Simulation summary

Formula  Space group  System  Method  Remark  Energy of substitution [eV]
Co₂AlSi₂  P3̄m1  Ni_{Co}, 1-in-18 replacement  PET-OMat-S (machine-learned potential)  -  0.03
A15 Nb₃Ge  -  Sn_{Nb}, 1-in-24 replacement  SCAN+rVV10  doubtful: it includes the strain energy of another functional's geometry  0.32